{"compound": "Ti3CaO7", "space_group": "Pnma", "method": "r²SCAN+DMFT at 600 K, paramagnetic", "maximum instantaneous local moment along a single axis (DMFT) [μ_B]": 1.18, "maximum single-axis long-lived local moment of the paramagnetic phase from DMFT [μ_B]": 0.00}
{"compound": "Mn3Pd7", "space_group": "C2/m", "method": "r2SCAN", "E_f [eV/atom]": -0.41}
{"compound": "BiNi5Sc12", "space_group": "Immm", "method": "r2SCAN", "remark": "the magnetic order is undecided", "highest magnetic moment on any atom [μ_B]": 0.31, "μ_0M_s [T]": 0.05, "absolute DOS spin polarization at EF [%]": 11}
{"compound": "PtCeSb", "space_group": "F-43m", "method": "r2SCAN", "volume [Å^3/atom]": 25.8}